DFT results

We ran LAK on r²SCAN geometries on an In atom (bonded to 5 O; to 6 O without the defect; 2.96 Å from the defect) at interstitial H (charge +1; as a hydroxyl; nearest metals Ga at 2.5 Å, Ga at 2.5 Å, In at 2.7 Å, In at 2.7 Å and In at 3.0 Å) in amorphous InGaZnO4 (cooled at 3 K/ps) (remark: such values missed their lab check, which had only other elements; a learned potential made the glass) and found that its ¹¹⁵In quadrupolar coupling constant C_Q is -304 MHz. When an In atom (bonded to 6 O; to 5 O without the defect; 2.76 Å from the defect) at interstitial H (charge -1; as a hydroxyl; nearest metals In at 2.8 Å, In at 2.8 Å, In at 2.9 Å, In at 3.0 Å and In at 3.1 Å) in amorphous indium gallium zinc oxide with an atomic ratio of In:Ga:Zn = 2:1:1 is calculated with r2SCAN meta-GGA (remark: such values missed their lab check, which had only other elements; a learned potential made the glass; it may ionize in a larger cell; metals trap two of the electrons, and in HSE06 such forms are almost never as stable as charge +1; includes a lasting rearrangement of the glass), the ¹¹⁵In quadrupolar coupling constant C_Q is -322 MHz and the asymmetry parameter η of the electric field gradient tensor is 0.64. We ran LAK on r²SCAN geometries on an In atom (bonded to 5 O at 2.05 to 2.34 Å) in amorphous indium gallium zinc oxide with an atomic ratio of In:Ga:Zn = 3:1:2 (pristine, quenched model 6) (remark: such values missed their lab check, which had only other elements; a learned potential made the glass) and found that its ¹¹⁵In quadrupolar coupling constant C_Q is -213 MHz. We ran LAK on r²SCAN geometries on an In atom (bonded to 6 O; 3.89 Å from the defect) at an O vacancy holding two H (charge +2; as one H on metal and a hydroxyl; the missing O was bonded to 3 In and 1 Zn; nearest metals In at 1.9 Å, In at 2.3 Å, Zn at 2.6 Å, In at 2.8 Å and In at 3.4 Å) in amorphous indium gallium zinc oxide with an atomic ratio of In:Ga:Zn = 10:1:1 (remark: such values missed their lab check, which had only other elements; a learned potential made the glass) and found that its ¹¹⁵In quadrupolar coupling constant C_Q is -196 MHz. We ran r2SCAN meta-GGA on an In atom (bonded to 5 O and 1 H; to 6 O without the defect; 1.97 Å from the defect) at an O vacancy holding two H (charge 0; as two H on metals; the missing O was bonded to 4 In; nearest metals In at 2.0 Å, In at 2.2 Å, In at 2.3 Å, In at 2.6 Å and In at 3.7 Å) in amorphous In2O3 (remark: such values missed their lab check, which had only other elements; a learned potential made the glass; the sign means little, as η is near 1) and found that its ¹¹⁵In quadrupolar coupling constant C_Q is -244 MHz and its asymmetry parameter η of the electric field gradient tensor is 0.91. When an In atom (bonded to 5 O; 2.95 Å from the defect) at an O vacancy (charge 0; the missing O was bonded to 3 In; nearest metals In at 2.0 Å, Zn at 2.2 Å, In at 2.4 Å, In at 2.5 Å and In at 2.9 Å) in amorphous indium gallium zinc oxide with an atomic ratio of In:Ga:Zn = 5:1:3 is calculated with HSE06 on r²SCAN geometries (remark: such values missed their lab check, which had only other elements; a learned potential made the glass; the structure isn't a minimum in HSE06; it may ionize in a larger cell), the ¹¹⁵In quadrupolar coupling constant C_Q is 263 MHz. We ran LAK on r²SCAN geometries on an In atom (bonded to 5 O at 2.07 to 2.25 Å) in amorphous In-Ga-Zn oxide (In:Ga:Zn = 1:1:2) (defect-free, quenched sample 6) (remark: such values missed their lab check, which had only other elements; a learned potential made the glass; the sign means little, as η is near 1) and found that its ¹¹⁵In quadrupolar coupling constant C_Q is 210 MHz.